Computed values

[r2SCAN+rVV10] AgCuScSe3 (#63): Im ε_inter at ħω = 3 eV = 10, Im ε_inter at ħω = 5 eV = 7.1
[DFT (r2SCAN)] SrPtGa (#62): Im ε_inter at ħω = 3 eV = 11, Im ε_inter at ħω = 5 eV = 5.3
[DFT (r2SCAN)] CaY5Ag6 (Cmmm): Im ε_inter at ħω = 3 eV = 5.4, Im ε_inter at ħω = 5 eV = 4.9
[DFT (r2SCAN)] ScPtCu2 (#59): Im ε_inter at ħω = 3 eV = 16, Im ε_inter at ħω = 5 eV = 12
[DFT (r2SCAN)] Ti4Ni15Sb (#123): Im ε_inter at ħω = 3 eV = 21, Im ε_inter at ħω = 5 eV = 7.6
[DFT (r2SCAN)] Ba2Au6AlBi (R-3m): Im ε_inter at ħω = 0.5 eV = 51, Im ε_inter at ħω = 0.75 eV = 45, Im ε_inter at ħω = 1 eV = 36, Im ε_inter at ħω = 1.25 eV = 27, Im ε_inter at ħω = 1.5 eV = 24, Im ε_inter at ħω = 2 eV = 17
[DFT (r2SCAN)] La2PtGa7 (#115): Im ε_inter at ħω = 0.5 eV = 75, Im ε_inter at ħω = 0.75 eV = 52, Im ε_inter at ħω = 1 eV = 46, Im ε_inter at ħω = 1.25 eV = 38, Im ε_inter at ħω = 1.5 eV = 33, Im ε_inter at ħω = 2 eV = 29
[DFT (r2SCAN)] Sr3In2Sn2 (#12): Im ε_inter at ħω = 0.5 eV = 11, Im ε_inter at ħω = 0.75 eV = 13, Im ε_inter at ħω = 1 eV = 12, Im ε_inter at ħω = 1.25 eV = 13, Im ε_inter at ħω = 1.5 eV = 18, Im ε_inter at ħω = 2 eV = 16
[DFT (r2SCAN)] Sr2NiPd3Ge4 (#115): Im ε_inter at ħω = 3 eV = 5.6, Im ε_inter at ħω = 5 eV = 6.9
[r2SCAN+rVV10] La2PbSe (#141): Im ε_inter at ħω = 0.5 eV = 25, Im ε_inter at ħω = 0.75 eV = 21, Im ε_inter at ħω = 1 eV = 17, Im ε_inter at ħω = 1.25 eV = 15, Im ε_inter at ħω = 1.5 eV = 13, Im ε_inter at ħω = 2 eV = 9.1
[DFT (r2SCAN)] ordered Sr0.5Ca0.5Sn2 (#216): Im ε_inter at ħω = 3 eV = 10, Im ε_inter at ħω = 5 eV = 5.0
[DFT (r2SCAN)] YbB12 (#225): Im ε_inter at ħω = 3 eV = 8.5, Im ε_inter at ħω = 5 eV = 6.0
[DFT (r2SCAN)] HfTiPd14 (P4/mmm): Im ε_inter at ħω = 0.5 eV = 88, Im ε_inter at ħω = 0.75 eV = 47, Im ε_inter at ħω = 1 eV = 36, Im ε_inter at ħω = 1.25 eV = 29, Im ε_inter at ħω = 1.5 eV = 36, Im ε_inter at ħω = 2 eV = 26
[r2SCAN+rVV10] PdIrSe4 (#10): Im ε_inter at ħω = 0.5 eV = 30, Im ε_inter at ħω = 0.75 eV = 37, Im ε_inter at ħω = 1 eV = 40, Im ε_inter at ħω = 1.25 eV = 27, Im ε_inter at ħω = 1.5 eV = 22, Im ε_inter at ħω = 2 eV = 22
[DFT (r2SCAN)] Nb2Mo3 (#139): Im ε_inter at ħω = 0.5 eV = 44, Im ε_inter at ħω = 0.75 eV = 64, Im ε_inter at ħω = 1 eV = 38, Im ε_inter at ħω = 1.25 eV = 33, Im ε_inter at ħω = 1.5 eV = 33, Im ε_inter at ħω = 2 eV = 28
[DFT (r2SCAN)] Ti2MoP2 (#127): Im ε_inter at ħω = 3 eV = 14, Im ε_inter at ħω = 5 eV = 11
[DFT (r2SCAN)] Sc3Zn2Al2 (C2/m): Im ε_inter at ħω = 3 eV = 14, Im ε_inter at ħω = 5 eV = 8.0
[DFT (r2SCAN)] BaY2In3 (P4/mmm): Im ε_inter at ħω = 3 eV = 11, Im ε_inter at ħω = 5 eV = 5.5
[DFT (r2SCAN)] LaCu6Al5 (#70): Im ε_inter at ħω = 3 eV = 15, Im ε_inter at ħω = 5 eV = 8.0
[DFT (r2SCAN)] Ca2Cu3Si (#166): Im ε_inter at ħω = 3 eV = 5.4, Im ε_inter at ħω = 5 eV = 5.9
[DFT (r2SCAN)] TaCuSi (#74): Im ε_inter at ħω = 0.5 eV = 69, Im ε_inter at ħω = 0.75 eV = 46, Im ε_inter at ħω = 1 eV = 30, Im ε_inter at ħω = 1.25 eV = 29, Im ε_inter at ħω = 1.5 eV = 27, Im ε_inter at ħω = 2 eV = 22
[DFT (r2SCAN)] Ca2NiCuN (#123): Im ε_inter at ħω = 0.5 eV = 32, Im ε_inter at ħω = 0.75 eV = 25, Im ε_inter at ħω = 1 eV = 16, Im ε_inter at ħω = 1.25 eV = 12, Im ε_inter at ħω = 1.5 eV = 13, Im ε_inter at ħω = 2 eV = 12
[r2SCAN+rVV10] LaEu2SnN (#123): Im ε_inter at ħω = 0.5 eV = 23, Im ε_inter at ħω = 0.75 eV = 16, Im ε_inter at ħω = 1 eV = 15, Im ε_inter at ħω = 1.25 eV = 14, Im ε_inter at ħω = 1.5 eV = 14, Im ε_inter at ħω = 2 eV = 13
[DFT (r2SCAN)] Sr2AuO3 (Immm): Im ε_inter at ħω = 0.5 eV = 0.00, Im ε_inter at ħω = 0.75 eV = 0.00, Im ε_inter at ħω = 1 eV = 0.00, Im ε_inter at ħω = 1.25 eV = 0.00, Im ε_inter at ħω = 1.5 eV = 0.02, Im ε_inter at ħω = 2 eV = 0.18
[DFT (r2SCAN)] Sc2Ni2In (#65): Im ε_inter at ħω = 3 eV = 13, Im ε_inter at ħω = 5 eV = 7.4
[DFT (r2SCAN)] ThBC (#91): Im ε_inter at ħω = 0.5 eV = 58, Im ε_inter at ħω = 0.75 eV = 26, Im ε_inter at ħω = 1 eV = 20, Im ε_inter at ħω = 1.25 eV = 15, Im ε_inter at ħω = 1.5 eV = 15, Im ε_inter at ħω = 2 eV = 12
[DFT (r2SCAN)] MnCo5 (#65): Im ε_inter at ħω = 3 eV = 16, Im ε_inter at ħω = 5 eV = 5.6
[DFT (r2SCAN)] Y4RuIr3 (#139): Im ε_inter at ħω = 3 eV = 7.9, Im ε_inter at ħω = 5 eV = 12
[DFT (r2SCAN)] PrCoAl4 (Pmma): Im ε_inter at ħω = 0.5 eV = 21, Im ε_inter at ħω = 0.75 eV = 22, Im ε_inter at ħω = 1 eV = 30, Im ε_inter at ħω = 1.25 eV = 46, Im ε_inter at ħω = 1.5 eV = 40, Im ε_inter at ħω = 2 eV = 23
[DFT (r2SCAN)] Mg3Ni2Rh (#164): Im ε_inter at ħω = 0.5 eV = 48, Im ε_inter at ħω = 0.75 eV = 53, Im ε_inter at ħω = 1 eV = 41, Im ε_inter at ħω = 1.25 eV = 31, Im ε_inter at ħω = 1.5 eV = 24, Im ε_inter at ħω = 2 eV = 12
[DFT (r2SCAN)] Ca4RhPt (C2/c): Im ε_inter at ħω = 3 eV = 6.8, Im ε_inter at ħω = 5 eV = 4.6
[DFT (r2SCAN)] ErH3 (#225): Im ε_inter at ħω = 0.5 eV = 17, Im ε_inter at ħω = 0.75 eV = 8.9, Im ε_inter at ħω = 1 eV = 6.7, Im ε_inter at ħω = 1.25 eV = 6.4, Im ε_inter at ħω = 1.5 eV = 7.1, Im ε_inter at ħω = 2 eV = 14